Simulation summary

CdSnS [P3m1] was studied in PBEsol+D3(BJ), where its DOS within ~0.2 eV of EF equals 0.326 states/eV per atom and its average vF equals 7.308 10⁵ m/s.
Within DFT-HSE06, AuNi2In2 [I4mm] (remark: doubtful: it relaxed to a cell whose proportions differ from the given one's by over 8%) is found to have a DOS within ~0.2 eV of EF of 0.428 states/eV per atom.
NiAuCo3In [P-6m2] was studied in PBEsol+SOC, where its DOS within ~0.2 eV of EF equals 1.346 states/eV per atom, its max. atomic spin moment ms equals 1.701 μB and its max. abs. orbital moment on a single atom equals 0.104 μB.
Within DFT-HSE06, Mg2Hg2S3Te [Pmmm] is found to have a DOS within ~0.2 eV of EF of 0.089 states/eV per atom.
TlSnBi [R3m] was studied in DFT-r2SCAN, where its DOS within ~0.2 eV of EF equals 0.334 states/eV per atom and its average vF equals 6.719 10⁵ m/s.
Within DFT-PBEsol, Hf2OF5 [Immm] is found to have a DOS within ~0.2 eV of EF of 0.388 states/eV per atom.
MnAu2Ag6 [P-1] was studied in DFT-HSE06, where its DOS within ~0.2 eV of EF equals 0.253 states/eV per atom, its spin polarization around the Fermi energy equals -7.20 % and its max. atomic spin moment ms equals 4.550 μB.
Ni2AgSn [Ama2] (at 4 GPa) was studied in DFT-r2SCAN, where its DOS within ~0.2 eV of EF equals 0.590 states/eV per atom.
Rh3Ir [P63/mmc] (on the lattice of Rh3Co) was studied in DFT-PBEsol (remark: doubtful), where its DOS within ~0.2 eV of EF equals 1.332 states/eV per atom.
VTe2 [Pnnm] (on the lattice of MnTe2) was studied in v2-sregTM, where its DOS within ~0.2 eV of EF equals 0.606 states/eV per atom and its max. atomic spin moment ms equals 1.084 μB.
Within DFT-PBEsol, Pd3Se4 [C2/m] is found to have a DOS within ~0.2 eV of EF of 0.443 states/eV per atom.
Within DFT-r2SCAN, neptunium [P4/nmm] (+1% biaxial strain in the (001) plane) is found to have a DOS within ~0.2 eV of EF of 1.981 states/eV per atom, an average vF of 2.205 10⁵ m/s, an elastic strain energy of 6.432 meV atom⁻¹ and a mean in-plane normal stress in the tension-positive convention of 5.225 GPa.
Ti6InBi [Pm-3] was studied in DFT-r2SCAN, where its DOS within ~0.2 eV of EF equals 1.590 states/eV per atom, its GH equals 28.12 GPa, its E_Hill equals 78.02 GPa, its C11 equals 208.2 GPa, its C12 equals 69.14 GPa and its C44 equals 13.71 GPa.
Co2Ru2GeSi [P4mm] (on the lattice of Co2Ni2GeSi) was studied in HISS, where its DOS within ~0.2 eV of EF equals 0.662 states/eV per atom.
Y2MnNi4As3 [P-4m2] was studied in DFT-HSE06, where its DOS within ~0.2 eV of EF equals 0.354 states/eV per atom, its spin polarization around the Fermi energy equals 7.02 % and its max. atomic spin moment ms equals 4.037 μB.
Within DFT-HSE06, Ti4GaSiC2 [P-6m2] (on the lattice of Ti4CdSiC2) is found to have a DOS within ~0.2 eV of EF of 0.296 states/eV per atom.
BaPtAs2 [Cmcm] was studied in DFT-PBEsol, where its DOS within ~0.2 eV of EF equals 0.354 states/eV per atom.
Sr2MgGa2As4 [C2/m] (+1.5% shear strain between [100] and [010]) was studied in DFT-PBEsol, where its DOS within ~0.2 eV of EF equals 0.192 states/eV per atom, its elastic strain energy equals 0.450 meV atom⁻¹ and its shear stress equals 0.412 GPa.
Within HISS, CoCuAuNi2 [P4mm] (-0.8% biaxial strain in the (001) plane) is found to have a DOS within ~0.2 eV of EF of 0.282 states/eV per atom, a spin polarization around the Fermi energy of -28.74 % and a max. atomic spin moment ms of 2.310 μB.
Within HLE17, Rh5Sn3 [Cmmm] (-1.2% biaxial strain in the (001) plane) is found to have a DOS within ~0.2 eV of EF of 0.682 states/eV per atom.
Within LAK, Hf5Pd2 [I4/mmm] is found to have a DOS within ~0.2 eV of EF of 1.028 states/eV per atom.
Within DFT (LDA), MoPt2Co [Cmcm] is found to have a DOS within ~0.2 eV of EF of 1.079 states/eV per atom, a spin polarization around the Fermi energy of -24.52 % and a max. atomic spin moment ms of 0.522 μB.
ZrPd5Zn [P4/mmm] was studied in DFT-PBEsol, where its DOS within ~0.2 eV of EF equals 0.535 states/eV per atom, its GH equals 61.95 GPa, its E_Hill equals 164.8 GPa, its C11 equals 230.2 GPa, its C12 equals 119.9 GPa and its C13 equals 138.8 GPa.
Within MS-PBEl, Ba2Mo2NO5 [P4/mmm] is found to have a DOS within ~0.2 eV of EF of 0.258 states/eV per atom.
Within AM05, Ta2CrMn3 [R-3m] (spins parallel) is found to have a DOS within ~0.2 eV of EF of 1.315 states/eV per atom, a spin polarization around the Fermi energy of 10.81 % and a max. atomic spin moment ms of 0.787 μB.
Within LAK, AgCu2Al [P4/mmm] is found to have a DOS within ~0.2 eV of EF of 0.265 states/eV per atom and an average vF of 11.36 10⁵ m/s.
GdPd2Si2 [I4/mmm] (-3% uniaxial strain along [001]) was studied in PBEsol+U, where its DOS within ~0.2 eV of EF equals 0.450 states/eV per atom, its spin polarization around the Fermi energy equals -6.36 % and its max. atomic spin moment ms equals 6.906 μB.
Within DFT-PBEsol, SrGaBi2 [P4/mmm] is found to have a DOS within ~0.2 eV of EF of 0.354 states/eV per atom and an average vF of 8.639 10⁵ m/s.
Within DFT-PBEsol, AlB2-type tungsten diboride is found to have a DOS within ~0.2 eV of EF of 0.453 states/eV per atom, an average vF of 7.350 10⁵ m/s, a GH of 164.3 GPa, an E_Hill of 424.8 GPa, a C11 of 634.5 GPa and a C12 of 155.8 GPa.
Sn2Si2SbPAs2 [C2] was studied in WC, where its DOS within ~0.2 eV of EF equals 0.175 states/eV per atom.
Within SOGGA11, Zr2AgNi3In2 [P-4m2] (+3% uniaxial strain along [001]) is found to have a DOS within ~0.2 eV of EF of 0.738 states/eV per atom, an elastic strain energy of 2.005 meV atom⁻¹ and a uniaxial stress (tension positive) of 1.581 GPa.
Ti2TaSn [P42/mmc] (+1% biaxial strain in the (001) plane) was studied in DFT-PBEsol, where its DOS within ~0.2 eV of EF equals 1.643 states/eV per atom, its elastic strain energy equals 3.177 meV atom⁻¹ and its mean in-plane normal stress in the tension-positive convention equals 2.696 GPa.